Calculated properties

Within r2SCAN, the (011) surface of La5V3O7Se6 (space group Pmmn) (ending in OSe over La) is found to have a work function of 3.96 eV. A neutral arsenic-site vacancy in A15 V3As (space group Pm-3n) (As-rich limit) was studied in r2SCAN (remark: ends as V on As's site beside a vacancy of V), where its defect formation enthalpy ΔHf equals 4.80 eV. a NiPt2(101) slab (space group I4/mmm) (Ni termination above Pt) was studied in r2SCAN, where its work function equals 4.64 eV. The (001) surface of defect chalcopyrite CdGa2Te4 (space group I-4) (ending in half a plane of Ga over 2 Te, from the bulk band edges) was studied in HSE06, where its E_vac − E_VBM equals 5.46 eV. a Ba5Ir2O10(110) slab (space group C222_1) (half a plane of Ba4O2 termination above O, from the bulk band edges) was studied in r2SCAN, where its EA equals 2.59 eV. The complex formed by magnesium on the silicon site and a silicon-on-carbon antisite defect in 4H-SiC was studied in r2SCAN, where its metastable trap level Et − Ev (2+/3+) equals 0.84 eV, its metastable trap level Et − Ev (+/2+) equals 0.65 eV and its metastable trap level Et − Ev (0/+) equals 0.36 eV. Be on B's site next to Mg on B's site in BN (space group F-43m) was studied in PBE0, where its acceptor ionization energy (-/0) equals 0.89 eV and its trap level Et − Ev (2-/-) equals 2.20 eV. Yttrium on the barium site in BaTe (space group P6_3/mmc) was studied in r²SCAN+rVV10 with HSE06 band edges (remark: further charges may be stable), where its number of unpaired electrons (q = +1) equals 0.00 and its number of unpaired electrons (q = 0) equals 1. The complex formed by tellurium on the arsenic site and an arsenic-site vacancy in GaAs was studied in r2SCAN (remark: the host may rearrange around Te_As–v_As(0); Te_As–v_As can rearrange into a lower defect; v_As can rearrange into a lower defect), where its binding energy of the complex for Te_As• + V_As′ -> (Te_As-V_As)× (energy released on pairing) equals 0.63 eV. an A15 Mo3Ge(211) slab (Mo termination above MoGe) was studied in r2SCAN, where its change in distance of the outermost Mo atoms from the slab midplane on relaxation equals -0.24 Å. a C8H10K4O13(001) slab (space group C2) (H termination above KO2) was studied in r²SCAN+rVV10, where its specific surface energy equals 0.29 J/m^2. an alpha-GeS(101) slab (half a plane of Ge termination above Ge and S) was studied in r²SCAN+rVV10, where its mean in-plane tensile surface stress equals 0.8 N/m.